Calculated properties

## N vacancy near the interface of Si<sub>3</sub>N<sub>4</sub> on polar GaN surfaces, 1.4 Å into the amorphous Si3N4 from interface 2, the N face, (000-1), of GaN against Si3N4, total charge +2, reaction: H in the N vacancy → the vacancy + H on a nearby anion
HSE06 + transition-state theory with a kT/h prefactor results
remark: one path at one site in one model; not checked against measurements
log₁₀ of the forward reaction rate (s⁻¹) including zero-point energy at 125 °C: 1.2
log₁₀ of the forward reaction rate (s⁻¹) including zero-point energy at 400 °C: 6.2
log10 k_−1 (k_−1 in s⁻¹, reverse step, ZPE-corrected) at 125 °C: -18.4
log10 k_−1 (k_−1 in s⁻¹, reverse step, ZPE-corrected) at 400 °C: -5.4

## regular Ge-Ge bonding site near the interface of Ge(001) with GeO<sub>2</sub>, 1.1 Å into the Ge from interface 1, total charge 0, reaction: Ge-Ge + HF → Ge-F + H-Ge
RPBE + transition-state theory with a kT/h prefactor results
remark: one path at one site in one model; more than one step, with one saddle converged; not checked against measurements
log₁₀ of the forward reaction rate (s⁻¹) including zero-point energy at 125 °C: -17.1
log₁₀ of the forward reaction rate (s⁻¹) including zero-point energy at 400 °C: -4.6
log10 k_−1 (k_−1 in s⁻¹, reverse step, ZPE-corrected) at 125 °C: 0.1
log10 k_−1 (k_−1 in s⁻¹, reverse step, ZPE-corrected) at 400 °C: 5.6